Formula; Functional; Remark; Result
Ge_S defect in a free-standing 2H-MoS2 monolayer; r2SCAN+rVV10; "a lower bound, as the guest's own compounds aren't counted; not checked against measurements"; "formation energy in charge state 0, Mo-rich conditions, with Ge in equilibrium with diamond-structure Ge 2.07 eV; formation energy in charge state 0, S-rich conditions, with Ge in equilibrium with diamond-structure Ge 3.45 eV"
free-standing monolayer 2H-WS2 with Cl replacing S next to a vacancy of S in the opposite S plane; r2SCAN+rVV10; not checked against measurements; E_f (q = 0) relative to Cl2 gas and α-S 3.96 eV
hafnium atom replacing molybdenum next to a missing selenium atom in a free-standing 2H-MoSe2 monolayer; r2SCAN+rVV10; not checked against measurements; formation energy when neutral (from hcp Hf, bcc Mo and solid Se) 2.04 eV
S_W in free-standing monolayer Janus 2H-WSSe; rev-vdW-DF2; not checked against measurements; formation energy when neutral (from α-S and bcc W) 5.16 eV
a vacancy of Se in free-standing monolayer WSe2 (2H) under 2% biaxial compression; rev-vdW-DF2; not checked against measurements; "neutral defect formation energy relative to bulk Se 2.27 eV; ΔEf, neutral charge state, W-rich conditions 1.55 eV; ΔEf, neutral charge state, Se-rich conditions 2.27 eV"
Ge on In's site in free-standing monolayer InSe; HSE06; not checked against measurements; formation energy when neutral (from diamond-structure Ge and solid In) 1.79 eV
Br on N's site in free-standing monolayer h-BN; rev-vdW-DF2; not checked against measurements; formation energy when neutral (from solid Br and N2 gas) 5.25 eV
free-standing GaS monolayer with F at the S site; HSE06; not checked against measurements; E_f (q = 0) relative to F2 gas and α-S -0.49 eV
tungsten atom replacing molybdenum next to a missing tellurium atom in a free-standing 2H-MoTe2 monolayer; HSE06; "a lower bound, as the guest's own compounds aren't counted; not checked against measurements"; "formation energy in charge state 0, Mo-rich conditions, with W in equilibrium with bcc W 2.69 eV; formation energy in charge state 0, Te-rich conditions, with W in equilibrium with bcc W 2.19 eV"
Se on Ga's site in free-standing monolayer GaSe; rev-vdW-DF2; not checked against measurements; "formation enthalpy of the neutral defect relative to solid Se and solid Ga 2.58 eV; ΔEf, neutral charge state, Ga-rich conditions 3.64 eV; ΔEf, neutral charge state, Se-rich conditions 1.52 eV"
Sn-for-Se substitution in a freestanding 1T-phase SnSe2 monolayer; r2SCAN+rVV10; "depends on the cell's size; not checked against measurements"; "formation energy when neutral (from α-Sn and solid Se) 1.36 eV; ΔEf, neutral charge state, Sn-rich conditions 0.80 eV; ΔEf, neutral charge state, Se-rich conditions 2.48 eV"
an adatom of Al on free-standing monolayer 1T-PtSe2; rev-vdW-DF2; "depends on the cell's size; the same atoms are lower as another defect; not checked against measurements"; E^f[D^0] with fcc Al as the Al reservoir 1.01 eV